First-principles data

monoclinic (P21/c) Hf0.5Zr0.5O2 with Ge on 6.25% of the cation sites, clamped to the polar phase's (001) plane at -3% biaxial strain, in its own lowest orientation, one quasi-random Hf15Zr15Ge2O64 cell by r2SCAN+rVV10 => effective coordination number of O 3.2, mean bond length of O 2.090 Å
Si-doped orthorhombic Pbcn Hf0.5Zr0.5O2 with 18.8% of cation sites doped, relaxed lattice parameters and positions (zero stress), one Hf13Zr13Si6O64 SQS, no configurational averaging by r2SCAN+rVV10 => effective coordination number of O 2.6, mean bond length of O 1.995 Å
In-doped tetragonal (P42/nmc) Hf0.5Zr0.5O2 with In on 12.5% of cation sites and compensating vacancies on 3.12% of O sites, relaxed lattice parameters and positions (zero stress), one Hf14Zr14In4O62 SQS, no configurational averaging by r2SCAN+rVV10 => effective coordination number of O 3.4, mean bond length of O 2.150 Å
monoclinic (P21/c) Hf0.5Zr0.5O2 with Ti on 12.5% of the cation sites, clamped to the polar phase's (001) plane at 0% biaxial strain, in its own lowest orientation, one quasi-random Hf14Zr14Ti4O64 cell by r2SCAN+rVV10 => effective coordination number of O 3.4, mean bond length of O 2.115 Å
polar orthorhombic (Pca21) Hf0.5Zr0.5O2 with La on 6.25% of the cation sites and compensating vacancies on 1.56% of the O sites, (111) film at -2% biaxial strain, one quasi-random Hf15Zr15La2O63 cell by r2SCAN+rVV10 => effective coordination number of O 3.3, mean bond length of O 2.127 Å
polar Pca2₁ phase of Hf0.5Zr0.5O2 with 18.8 cat.% Eu and compensating vacancies on 4.69% of O sites, relaxed lattice parameters and positions (zero stress), one Hf13Zr13Eu6O61 SQS, no configurational averaging by r2SCAN+rVV10 (remark: the polar phase is strongly distorted; a more distorted form of the stress-free polar phase is lower) => effective coordination number of O 3.3, mean bond length of O 2.152 Å
t-phase ZrO2 (space group P42/nmc) with 12.5 cation% Ga and 12.5 cation% Nb, relaxed lattice parameters and positions (zero stress), one Zr24Ga4Nb4O64 SQS, no configurational averaging by r2SCAN+rVV10 (remark: the tetragonal cell is distorted, and is tetragonal only on average) => effective coordination number of O 2.9, mean bond length of O 2.079 Å
Lu-substituted m-phase Hf0.5Zr0.5O2 (P21/c) with a Lu cation fraction of 6.25% and a compensating O-vacancy fraction of 1.56%, +2% biaxial strain relative to the polar phase's (001) plane, lowest-energy orientation for this phase, one Hf15Zr15Lu2O63 SQS cell by r2SCAN+rVV10 => effective coordination number of O 3.4, mean bond length of O 2.136 Å